Computed values

clean 2×1 reconstruction of Si(001), using a four-dimer slab cell, neutral N atom on Si's site, cell cross-section 1.18 nm² parallel to the surface by rev-vdW-DF2//r²SCAN+rVV10 (remark: r2SCAN+rVV10 missed its lab check; includes a rearrangement of the surface; the dopant has lost some of that site's bonds) -> segregation energy from the ninth atomic layer to the second atomic layer (negative if favourable) -1.19 eV